Computed values

According to RS-DDH, O1-NiO2 in P-3m1 has a calculated minimum direct energy gap of 2.543 eV.

According to r²SCAN, tetragonal Mg2WCu3 in P4/mmm (lattice parameters set to Mg2WRh3 values) has a density of electronic states g(E) within roughly 0.2 eV on either side of the Fermi level of 0.407 states/eV per atom, an orientationally averaged unscreened plasma frequency of 5.750 eV, an intraband plasma frequency ωp (E ∥ ab) of 6.438 eV, a c-axis Drude plasma frequency of 4.037 eV, a (ρλ)_avg over directions of 10.64 10⁻¹⁶ Ω m² and a resistivity–mean free path product in the basal plane of 8.837 10⁻¹⁶ Ω m².

At the HSEsol level, Mo2NiGa in F-43m shows a frequency of the lowest Γ-point optical mode (negative values denote imaginary frequencies) of 156.1 cm-1.

According to HSE, rhombohedral CsK2Cu3As2 in R-3m has a ΔEf of -0.42 eV per atom.

According to r²SCAN, Zr3RuPd2Al3 in P-62m has a mean atomic volume of 17.6 Å³/atom.

At the LDA+U level, trigonal CaMn2O8 in P-3m1 shows a mean atomic volume of 13.0 Å³/atom.

According to GGA-PBEsol, monoclinic CaGa2SiP3N in Cm (remark: doubtful: the cell and its end members may not have kept one structure) has an E_mix (ref. CaGa2SiN4 and CaGa2SiP4, both I-42m) of 14.91 meV per atom.

According to MACE-MPA-0 (machine-learned potential), W3C2 in R-3c has a ΔEf of -0.05 eV per atom.

At the GGA-PBEsol level, monoclinic SrTa2S4O2 in C2 shows a me* of 1.38 m0.

At the GGA-PBEsol level, tetragonal Sn4Ge in I4/m shows a mean atomic volume of 24.4 Å³/atom.

According to DFT-LDA, tetragonal SrMg2InGe in I4mm has a calculated E_gap of 0.00 eV.

At the r2SCAN+D3(BJ) level, monoclinic BeAg2SnTe2Se2 in C2 shows a mean atomic volume of 26.8 Å³/atom.

At the OFR2 level, monoclinic In3GaP2Sb2 in Cm shows a ΔEf of -0.21 eV per atom.

At the optB88-vdW level, SnGeO4 in I41md shows an E_mix (ref. GeO2 and SnO2, both P42/mnm) of 44.44 meV per atom.

At the DFT-LDA level, CaIn2SnO6 in R3 (+1.5% biaxial strain in the (10-10) plane, other dimensions held) shows a strain energy Es of 5.898 meV per atom and a ⟨σ∥⟩ (tension positive) of 4.741 GPa.

At the r²SCAN level, Ta3NbCo4Ge4 in P-43m (remark: without LO-TO splitting) shows a maximum zone-center phonon frequency (no LO-TO splitting) of 320 cm-1.

At the GGA-PBEsol level, tetragonal BeMgSn2Sb4 in I-42m shows an elastic stiffness constant C44 of 28.15 GPa, a νH of 0.299, a vL (polycrystal) of 3.803 km s⁻¹, a speed of sound (shear waves, polycrystal) of 2.037 km s⁻¹ and a Debye temperature from elastic constants of 216.1 K.

According to GLLB-SC, trigonal Cd3Zn3SeTe5 in P3m1 (under 0.5 GPa pressure) has a calculated E_gap of 0.82 eV.

At the r²SCAN level, trigonal GeSi5C5Sn in P3m1 (+1.6% biaxial strain in (0001), no Poisson relaxation) shows a frequency of the lowest Γ-point optical mode (negative values denote imaginary frequencies) of 79.00 cm-1.

At the rMS-RPBEl level, orthorhombic Fr2Se2S in Cmc21 (remark: doubtful: it relaxed to a cell whose proportions differ from the given one's by over 8%) shows a mean atomic volume of 47.5 Å³/atom.

According to PET-OMat-S (machine-learned potential), orthorhombic Al4AsSb3 in Amm2 (under 2 GPa pressure) has a mean atomic volume of 27.5 Å³/atom.

At the HSE level, tetragonal Ba2Sr2Ag in P4/mmm (remark: doubtful: it includes the strain energy of another functional's geometry) shows a ΔEf of -0.08 eV per atom.

According to r2SCAN+D3(BJ), monoclinic MgCdHgZnTe4 in Pm has a me* of 0.11 m0.

According to r²SCAN, BeZnS2 in Pmn21 has a me* of 0.40 m0.

According to GGA-PBEsol, tetragonal NiPdIn4 in P4/mmm has a mean atomic volume of 20.3 Å³/atom.

According to r²SCAN, orthorhombic PdNi2AgSn2 in Cmmm (remark: without LO-TO splitting) has a maximum zone-center phonon frequency (no LO-TO splitting) of 245 cm-1.

According to SG4, LiSr2AsO in P4/mmm has a frequency of the lowest Γ-point optical mode (negative values denote imaginary frequencies) of 74.37 cm-1.

At the GGA-PBEsol level, monoclinic Ag3In3TeSe5 in Cm shows a vL (polycrystal) of 3.676 km s⁻¹, a speed of sound (shear waves, polycrystal) of 1.776 km s⁻¹ and a Debye temperature from elastic constants of 210.7 K.

At the GGA-PBEsol level, M-type LuTaO4 in C2/c (-2.4% biaxial strain in (001), no Poisson relaxation) (remark: without LO-TO splitting) shows a maximum zone-center phonon frequency (no LO-TO splitting) of 840 cm-1.

According to SevenNet-l3i5 (machine-learned potential), rhombohedral VPbO2 in R-3m has a bulk modulus B of 111 GPa.

According to HISS, rhombohedral Al5P3Sb2 in R3m has a calculated E_gap of 1.19 eV.

According to HSE, cubic RuCuTi2 in Fm-3m has a ΔEf of -0.45 eV per atom.